Calculated properties

La$_{4}$Co$_{3}$Al$_{16}$ (space group P4/mmm, No. 123) was studied in r2SCAN meta-GGA, where its stiffness coefficient c$_{11}$ equals 174 GPa, its stiffness coefficient c$_{12}$ equals 53.0 GPa, its stiffness coefficient c$_{13}$ equals 34.5 GPa, its stiffness coefficient c$_{33}$ equals 178 GPa, its stiffness coefficient c$_{44}$ equals 59.1 GPa and its stiffness coefficient c$_{66}$ equals 76.6 GPa.

C$_{11}$H$_{24}$N$_{2}$O$_{4}$ (space group P1, No. 1) was studied in HSE06 hybrid DFT, where its calculated direct band gap equals 6.90 eV and its calculated SOC-corrected band gap equals 6.85 eV.

Ca$_{12}$Zn$_{6}$Ga (space group Im$\bar{3}$, No. 204) was studied in r2SCAN meta-GGA, where its lightness in the CIE L*a*b* color space equals 85, its CIELAB a* equals -1, its CIELAB b* (+ yellow, − blue) equals 7 and its CIELAB chroma C* equals 7.

MnZn$_{2}$ (space group P6/mmm, No. 191) was studied in r2SCAN meta-GGA, where its modulus of the zinc nuclear quadrupole coupling e²Qq/h equals 14.9 MHz and its highest nuclear quadrupole resonance frequency of zinc equals 4.45 MHz.